With r2SCAN, we obtain for GaP [F-43m, no. 216] (tensile axis ∥ [110], all other σij = 0) a d_min(Ga–P) at peak stress (neighbor pairs of the unstrained lattice) of 2.34 Å and a max. Ga-P interatomic distance at max. stress (zero-strain neighbor list) of 2.64 Å.